First-principles data

Crystal; Theory; Remark; new Ru–Si bond length in the first product [Å]; MBO(Ru–Si) for the new bond in the first product; q_Ru (Hirshfeld, product 1) [e]
silyl-transfer reaction RuF5 + Si2Cl6 → Ru(SiCl3)F4 + SiCl3F in the gas phase; ωB97X-D3(BJ); a species has a lower, rearranged form; 2.44; 0.81; 0.74